Relaxed structures from a DFT study of IrCl(CO)3 adsorbed on Al/Ir-terminated IrAl(110) precovered with 3.9 Al per nm²

They can include metastable forms and reference structures, such as a clean host or a free molecule. Learned potentials proposed many of the starting structures, and made any amorphous part.

A slab (Al36C3ClIr33O3), relaxed in rev-vdW-DF2 with the first 32 atoms held:
76
Lattice="10.4141 0 0 -3.4714 9.8185 0 0 0 27.5" pbc="T T F"
Ir 0.868 1.227 6
Al 3.471 1.227 6
Ir 6.075 1.227 6
Al 8.678 1.227 6
Al 0 3.682 6
Ir 2.603 3.682 6
Al 5.207 3.682 6
Ir 7.81 3.682 6
Ir -0.868 6.136 6
Al 1.736 6.136 6
Ir 4.339 6.136 6
Al 6.943 6.136 6
Al -1.736 8.591 6
Ir 0.868 8.591 6
Al 3.471 8.591 6
Ir 6.075 8.591 6
Al 0 0 8.126
Ir 2.603 0 8.126
Al 5.207 0 8.126
Ir 7.81 0 8.126
Ir -0.868 2.455 8.126
Al 1.736 2.455 8.126
Ir 4.339 2.455 8.126
Al 6.943 2.455 8.126
Al -1.736 4.909 8.126
Ir 0.868 4.909 8.126
Al 3.471 4.909 8.126
Ir 6.075 4.909 8.126
Ir -2.603 7.364 8.126
Al 0 7.364 8.126
Ir 2.603 7.364 8.126
Al 5.207 7.364 8.126
Ir 0.879 1.234 10.22
Ir 6.06 1.218 10.219
Al -0.002 3.676 10.24
Ir 2.596 3.672 10.231
Ir 7.813 3.7 10.217
Ir -0.871 6.123 10.226
Ir 4.346 6.148 10.233
Ir 0.881 8.598 10.227
Al 3.476 8.596 10.248
Ir 6.07 8.58 10.223
Al 3.469 1.224 10.265
Al 8.681 1.225 10.278
Al 5.205 3.684 10.28
Al 1.738 6.136 10.282
Al 6.945 6.141 10.267
Al -1.736 8.591 10.28
Al 6.954 2.449 12.306
Ir -0.858 2.467 12.349
Al -0.003 7.365 12.334
Al -0.002 0.004 12.363
Ir 4.343 2.454 12.374
Ir 0.852 4.879 12.368
Al 3.481 4.901 12.351
Ir 6.077 4.907 12.376
Ir -2.592 7.373 12.369
Ir 2.623 7.384 12.375
Ir -0.871 9.807 12.366
Ir 4.335 9.813 12.364
Al 5.201 0.017 12.601
Al 1.739 2.425 12.593
Al 8.66 4.912 12.602
Al 5.236 7.373 12.592
Al 1.733 6.124 14.242
Al 8.642 1.266 14.294
Al 5.268 3.637 14.258
Al -1.713 8.581 14.297
O 5.864 3.19 15.953
C 6.892 2.6 16.305
Cl -1.601 8.52 16.405
Ir 8.445 1.692 16.619
C -0.231 2.522 16.717
O 0.776 3.094 16.705
C 5.079 9.645 17.104
O 5.056 8.515 17.346

A slab (Al36C3ClIr33O3), relaxed in rev-vdW-DF2 with the first 32 atoms held:
76
Lattice="10.4141 0 0 -3.4714 9.8185 0 0 0 27.5" pbc="T T F"
Ir 0.868 1.227 6
Al 3.471 1.227 6
Ir 6.075 1.227 6
Al 8.678 1.227 6
Al 0 3.682 6
Ir 2.603 3.682 6
Al 5.207 3.682 6
Ir 7.81 3.682 6
Ir -0.868 6.136 6
Al 1.736 6.136 6
Ir 4.339 6.136 6
Al 6.943 6.136 6
Al -1.736 8.591 6
Ir 0.868 8.591 6
Al 3.471 8.591 6
Ir 6.075 8.591 6
Al 0 0 8.126
Ir 2.603 0 8.126
Al 5.207 0 8.126
Ir 7.81 0 8.126
Ir -0.868 2.455 8.126
Al 1.736 2.455 8.126
Ir 4.339 2.455 8.126
Al 6.943 2.455 8.126
Al -1.736 4.909 8.126
Ir 0.868 4.909 8.126
Al 3.471 4.909 8.126
Ir 6.075 4.909 8.126
Ir -2.603 7.364 8.126
Al 0 7.364 8.126
Ir 2.603 7.364 8.126
Al 5.207 7.364 8.126
Ir 0.871 1.232 10.218
Ir 6.073 1.213 10.235
Ir 2.591 3.664 10.184
Ir 7.826 3.686 10.237
Ir -0.88 6.13 10.235
Ir 4.356 6.161 10.202
Ir 0.866 8.607 10.237
Ir 6.066 8.578 10.236
Al 3.464 1.237 10.257
Al 8.679 1.23 10.285
Al 0.012 3.679 10.257
Al 5.216 3.675 10.276
Al 1.726 6.142 10.276
Al 6.943 6.128 10.256
Al -1.733 8.592 10.285
Al 3.463 8.588 10.256
Al 3.465 4.9 12.189
Al 0.008 0.011 12.311
Ir 2.605 0.042 12.379
Ir -0.828 2.47 12.379
Ir 4.315 2.453 12.363
Al 6.915 2.473 12.38
Ir 0.875 4.886 12.363
Ir 6.07 4.907 12.38
Al 0.026 7.344 12.38
Ir 7.803 7.344 12.377
Ir 2.603 7.358 12.38
Ir 4.323 9.805 12.377
Al -1.735 4.905 12.565
Al 5.187 7.335 12.589
Al 1.731 9.817 12.565
Al 1.774 2.508 13.007
Al 8.702 1.217 14.25
Al -1.753 8.61 14.25
Al 4.883 3.88 14.27
Al 2.031 5.897 14.27
Cl 1.863 2.634 15.481
Ir 3.254 4.601 16.232
C 4.328 6.119 16.179
O 4.996 7.064 16.224
C 4.307 3.352 17.311
C 1.726 5.178 17.312
O 4.988 2.683 17.952
O 0.869 5.596 17.954

A slab (Al36C3ClIr33O3), relaxed in rev-vdW-DF2 with the first 32 atoms held:
76
Lattice="10.4141 0 0 -3.4714 9.8185 0 0 0 27.5" pbc="T T F"
Ir 0.868 1.227 6
Al 3.471 1.227 6
Ir 6.075 1.227 6
Al 8.678 1.227 6
Al 0 3.682 6
Ir 2.603 3.682 6
Al 5.207 3.682 6
Ir 7.81 3.682 6
Ir -0.868 6.136 6
Al 1.736 6.136 6
Ir 4.339 6.136 6
Al 6.943 6.136 6
Al -1.736 8.591 6
Ir 0.868 8.591 6
Al 3.471 8.591 6
Ir 6.075 8.591 6
Al 0 0 8.126
Ir 2.603 0 8.126
Al 5.207 0 8.126
Ir 7.81 0 8.126
Ir -0.868 2.455 8.126
Al 1.736 2.455 8.126
Ir 4.339 2.455 8.126
Al 6.943 2.455 8.126
Al -1.736 4.909 8.126
Ir 0.868 4.909 8.126
Al 3.471 4.909 8.126
Ir 6.075 4.909 8.126
Ir -2.603 7.364 8.126
Al 0 7.364 8.126
Ir 2.603 7.364 8.126
Al 5.207 7.364 8.126
Ir 0.903 1.221 10.248
Ir 6.069 1.206 10.217
Al -0.003 3.679 10.241
Ir 2.587 3.67 10.22
Ir 7.83 3.694 10.203
Ir -0.888 6.148 10.235
Ir 4.356 6.146 10.22
Ir 6.079 8.573 10.239
Al 3.48 1.236 10.255
Al 8.686 1.211 10.265
Al 5.216 3.691 10.258
Al 1.735 6.146 10.277
Al 6.95 6.138 10.271
Al -1.728 8.593 10.289
Ir 0.853 8.61 10.256
Al 3.464 8.569 10.284
Al 6.948 2.459 12.245
Al 10.389 0.004 12.342
Ir 4.393 2.44 12.332
Ir 9.54 2.437 12.346
Ir 0.84 4.903 12.319
Al 3.535 4.854 12.301
Ir 6.103 4.9 12.375
Ir 2.609 7.281 12.411
Ir -2.581 7.403 12.407
Al 0.033 7.364 12.41
Ir 4.344 9.795 12.379
Ir 2.716 0.11 12.491
Al 1.691 2.525 12.612
Al 8.683 4.891 12.563
Al 5.206 7.332 12.593
Al 1.809 9.771 12.562
C 2.415 1.012 14.333
Al 8.471 1.385 14.251
Al 5.456 3.574 14.348
Al 1.944 5.756 14.282
Al -1.811 8.528 14.33
Ir 3.141 2.901 14.86
O 1.866 0.24 15.283
C 3.243 4.776 15.7
Cl 7.083 2.45 15.798
C 3.127 2.3 16.642
O 3.597 5.334 16.696
O 3.2 1.891 17.717

A slab (Al36C3ClIr33O3), relaxed in rev-vdW-DF2 with the first 32 atoms held:
76
Lattice="10.4141 0 0 -3.4714 9.8185 0 0 0 27.5" pbc="T T F"
Ir 0.868 1.227 6
Al 3.471 1.227 6
Ir 6.075 1.227 6
Al 8.678 1.227 6
Al 0 3.682 6
Ir 2.603 3.682 6
Al 5.207 3.682 6
Ir 7.81 3.682 6
Ir -0.868 6.136 6
Al 1.736 6.136 6
Ir 4.339 6.136 6
Al 6.943 6.136 6
Al -1.736 8.591 6
Ir 0.868 8.591 6
Al 3.471 8.591 6
Ir 6.075 8.591 6
Al 0 0 8.126
Ir 2.603 0 8.126
Al 5.207 0 8.126
Ir 7.81 0 8.126
Ir -0.868 2.455 8.126
Al 1.736 2.455 8.126
Ir 4.339 2.455 8.126
Al 6.943 2.455 8.126
Al -1.736 4.909 8.126
Ir 0.868 4.909 8.126
Al 3.471 4.909 8.126
Ir 6.075 4.909 8.126
Ir -2.603 7.364 8.126
Al 0 7.364 8.126
Ir 2.603 7.364 8.126
Al 5.207 7.364 8.126
Ir 0.865 1.246 10.24
Al 3.469 1.228 10.233
Ir 6.099 1.195 10.248
Al 0.007 3.693 10.236
Ir 2.593 3.672 10.239
Ir 7.828 3.686 10.229
Ir -0.876 6.125 10.231
Al 6.931 6.144 10.237
Ir 4.34 6.15 10.234
Ir 0.881 8.597 10.229
Ir 6.038 8.605 10.245
Al 8.679 1.222 10.27
Al 5.206 3.678 10.264
Al 1.74 6.14 10.27
Al -1.749 8.592 10.264
Al 3.486 8.585 10.272
Ir 2.585 0.012 12.348
Al 6.95 2.463 12.315
Al 3.474 4.913 12.332
Ir 6.084 4.913 12.34
Al -0.016 7.372 12.325
Ir 7.772 7.35 12.349
Al 6.908 9.812 12.32
Ir 4.337 2.429 12.359
Ir -0.862 2.485 12.355
Ir 0.865 4.922 12.374
Ir 2.644 7.383 12.385
Al 1.75 2.465 12.539
Al -1.741 4.93 12.544
Al 1.659 9.803 12.478
Ir 4.278 9.759 12.574
Al 5.231 7.288 12.873
Al 5.224 3.67 14.246
Al -1.818 8.626 14.24
Al 1.667 6.103 14.272
Al 8.937 1.532 14.364
C 3.825 9.645 14.512
Cl 5.14 7.129 15.298
O 7.744 0.677 15.422
Ir 2.823 8 15.364
C 1.456 9.137 15.899
O 4.08 0.006 16.29
C 2.612 6.863 16.882
O 2.589 6.294 17.89

A slab (Al36C3ClIr33O3), relaxed in rev-vdW-DF2 with the first 32 atoms held:
76
Lattice="10.4141 0 0 -3.4714 9.8185 0 0 0 27.5" pbc="T T F"
Ir 0.868 1.227 6
Al 3.471 1.227 6
Ir 6.075 1.227 6
Al 8.678 1.227 6
Al 0 3.682 6
Ir 2.603 3.682 6
Al 5.207 3.682 6
Ir 7.81 3.682 6
Ir -0.868 6.136 6
Al 1.736 6.136 6
Ir 4.339 6.136 6
Al 6.943 6.136 6
Al -1.736 8.591 6
Ir 0.868 8.591 6
Al 3.471 8.591 6
Ir 6.075 8.591 6
Al 0 0 8.126
Ir 2.603 0 8.126
Al 5.207 0 8.126
Ir 7.81 0 8.126
Ir -0.868 2.455 8.126
Al 1.736 2.455 8.126
Ir 4.339 2.455 8.126
Al 6.943 2.455 8.126
Al -1.736 4.909 8.126
Ir 0.868 4.909 8.126
Al 3.471 4.909 8.126
Ir 6.075 4.909 8.126
Ir -2.603 7.364 8.126
Al 0 7.364 8.126
Ir 2.603 7.364 8.126
Al 5.207 7.364 8.126
Ir 6.066 1.21 10.214
Ir 0.881 1.252 10.234
Ir 2.597 3.668 10.246
Ir 7.818 3.697 10.227
Ir -0.864 6.121 10.231
Ir 4.329 6.149 10.214
Al 6.944 6.141 10.237
Ir 0.876 8.6 10.239
Al 3.469 8.582 10.23
Ir 6.074 8.574 10.197
Al 3.485 1.235 10.294
Al 8.684 1.238 10.277
Al -0.014 3.672 10.276
Al 5.2 3.678 10.28
Al 1.735 6.129 10.284
Al -1.722 8.592 10.274
Al 6.93 9.817 12.247
Al 6.999 2.386 12.289
Ir 6.088 4.935 12.319
Ir 7.809 7.359 12.345
Ir 4.339 9.766 12.334
Ir -0.857 2.446 12.448
Ir 4.401 2.473 12.418
Ir 0.863 4.885 12.382
Al 3.516 4.893 12.381
Al -0.017 7.368 12.365
Ir 2.618 7.37 12.366
Ir -0.864 9.816 12.398
Al 5.224 0.018 12.595
Al 1.77 2.439 12.594
Al 8.667 4.908 12.602
Al 5.231 7.356 12.575
Al 8.751 0.918 14.321
Al 5.691 3.536 14.262
Al 1.745 6.143 14.251
Al -1.987 8.704 14.253
Ir 8.121 3.157 15.385
C 7.835 5.016 15.791
Cl 6.837 9.577 15.775
C -0.427 3.116 15.894
O 7.723 6.098 16.188
O 0.656 3.146 16.288
C 7.128 1.993 16.479
O 6.535 1.323 17.218

A slab (Al36C3ClIr33O3), relaxed in rev-vdW-DF2 with the first 32 atoms held:
76
Lattice="10.4141 0 0 -3.4714 9.8185 0 0 0 27.5" pbc="T T F"
Ir 0.868 1.227 6
Al 3.471 1.227 6
Ir 6.075 1.227 6
Al 8.678 1.227 6
Al 0 3.682 6
Ir 2.603 3.682 6
Al 5.207 3.682 6
Ir 7.81 3.682 6
Ir -0.868 6.136 6
Al 1.736 6.136 6
Ir 4.339 6.136 6
Al 6.943 6.136 6
Al -1.736 8.591 6
Ir 0.868 8.591 6
Al 3.471 8.591 6
Ir 6.075 8.591 6
Al 0 0 8.126
Ir 2.603 0 8.126
Al 5.207 0 8.126
Ir 7.81 0 8.126
Ir -0.868 2.455 8.126
Al 1.736 2.455 8.126
Ir 4.339 2.455 8.126
Al 6.943 2.455 8.126
Al -1.736 4.909 8.126
Ir 0.868 4.909 8.126
Al 3.471 4.909 8.126
Ir 6.075 4.909 8.126
Ir -2.603 7.364 8.126
Al 0 7.364 8.126
Ir 2.603 7.364 8.126
Al 5.207 7.364 8.126
Ir 0.88 1.23 10.228
Ir 6.066 1.208 10.2
Ir 2.592 3.676 10.224
Ir 7.826 3.696 10.2
Ir -0.88 6.13 10.228
Ir 4.341 6.15 10.224
Ir 0.87 8.605 10.228
Ir 6.076 8.578 10.228
Al 3.475 1.241 10.259
Al 8.689 1.22 10.283
Al 0.003 3.679 10.265
Al 5.195 3.69 10.287
Al 1.74 6.134 10.289
Al 6.931 6.128 10.259
Al -1.739 8.593 10.283
Al 3.475 8.589 10.265
Al 6.946 2.452 12.231
Al 0.008 7.358 12.335
Ir 2.61 0.026 12.369
Al 10.383 0.021 12.379
Ir -0.867 2.458 12.373
Ir 4.349 2.452 12.373
Ir 0.872 4.909 12.372
Al 3.5 4.889 12.403
Ir 6.08 4.899 12.374
Ir 7.788 7.349 12.369
Ir 2.605 7.359 12.371
Ir 4.336 9.816 12.372
Al 5.22 0.005 12.594
Al 1.745 2.482 12.6
Al 8.678 4.895 12.595
Al 5.185 7.345 12.6
Al -1.718 8.579 14.242
Al 8.382 1.435 14.326
Al 5.563 3.428 14.338
Al 1.726 6.143 14.296
O 4.909 0.176 15.944
C 5.706 1.01 16.048
O 8.405 5.12 15.959
C 7.885 4.091 16.057
Ir 7.042 2.375 16.159
Cl 1.781 6.104 16.407
C 7.938 1.734 17.753
O 8.473 1.351 18.698

A slab (Al36Ir32), relaxed in rev-vdW-DF2 with the first 32 atoms held:
68
Lattice="10.4141 0 0 -3.4714 9.8185 0 0 0 27.5" pbc="T T F"
Ir 0.868 1.227 6
Al 3.471 1.227 6
Ir 6.075 1.227 6
Al 8.678 1.227 6
Al 0 3.682 6
Ir 2.603 3.682 6
Al 5.207 3.682 6
Ir 7.81 3.682 6
Ir -0.868 6.136 6
Al 1.736 6.136 6
Ir 4.339 6.136 6
Al 6.943 6.136 6
Al -1.736 8.591 6
Ir 0.868 8.591 6
Al 3.471 8.591 6
Ir 6.075 8.591 6
Al 0 0 8.126
Ir 2.603 0 8.126
Al 5.207 0 8.126
Ir 7.81 0 8.126
Ir -0.868 2.455 8.126
Al 1.736 2.455 8.126
Ir 4.339 2.455 8.126
Al 6.943 2.455 8.126
Al -1.736 4.909 8.126
Ir 0.868 4.909 8.126
Al 3.471 4.909 8.126
Ir 6.075 4.909 8.126
Ir -2.603 7.364 8.126
Al 0 7.364 8.126
Ir 2.603 7.364 8.126
Al 5.207 7.364 8.126
Ir 0.877 1.24 10.231
Al 3.472 1.227 10.244
Ir 6.066 1.214 10.232
Al -0.001 3.683 10.244
Ir 2.595 3.67 10.233
Ir 7.82 3.695 10.231
Ir -0.877 6.124 10.232
Ir 4.348 6.148 10.233
Al 6.943 6.136 10.243
Ir 0.877 8.604 10.231
Al 3.471 8.592 10.243
Ir 6.067 8.579 10.232
Al 8.679 1.228 10.275
Al 5.207 3.681 10.275
Al 1.735 6.136 10.275
Al -1.735 8.592 10.275
Al 0 0 12.323
Al 6.944 2.454 12.321
Al 3.472 4.91 12.326
Al -0.001 7.365 12.321
Ir 2.616 0.018 12.371
Ir 4.327 2.438 12.371
Ir -0.855 2.472 12.371
Ir 0.856 4.892 12.371
Ir 6.088 4.926 12.369
Ir 7.799 7.347 12.37
Ir 2.615 7.381 12.369
Ir 4.328 9.802 12.37
Al 5.208 0 12.581
Al 1.736 2.455 12.585
Al -1.736 4.91 12.581
Al 5.207 7.363 12.579
Al 8.68 1.227 14.27
Al 5.214 3.679 14.267
Al 1.731 6.142 14.267
Al -1.737 8.592 14.27
